{"formula": "O2* on Ru(0001) with C5H5 preadsorbed at 1.9 nm⁻²", "case": "surface cell area 1.59 nm²", "xc": "rev-vdW-DF2", "remark": "an adsorbed state may be short-lived", "q_ads (Bader) [e]": -0.90, "change in surface work function after adsorption [eV]": 0.19, "ω_max of the adsorbate (harmonic) [1/cm]": 601}
{"formula": "gas-phase formation of Ga(CH3)2Cl and SiCl3CH3 from Ga(CH3)3 and SiCl4 via ligand exchange", "xc": "PW6B95-D3(BJ)//ωB97X-D3(BJ)", "remark": "not checked against measurements", "enthalpy change of the reaction at 298 K [kJ/mol]": -83.2}
{"formula": "wurtzite Al0.75Sc0.25N with Y on 8.33% of the cation sites", "case": "(0001) film at -3% biaxial strain, one quasi-random Al32Sc12Y4N48 cell, single domain", "xc": "r²SCAN+rVV10", "clamped-ion contribution to the piezoelectric constant e33 [C/m²]": -0.69, "e33, ionic part [C/m²]": 2.30, "clamped-ion C33 [GPa]": 407}
{"formula": "amorphous InGaZnO4", "case": "O atom (bonded to 1 In and 2 Ga; 2.78 Å from the defect) at an O vacancy holding one H (charge +1; as H on metal; the missing O was bonded to 2 Ga and 1 Zn; nearest metals Ga at 1.8 Å, Zn at 1.8 Å, Ga at 2.9 Å, Zn at 3.8 Å and Ga at 3.9 Å)", "xc": "HSE06 on r²SCAN geometries", "remark": "such values missed their lab check; a learned potential made the glass", "oxygen-17 quadrupolar coupling C_Q [MHz]": 6.70}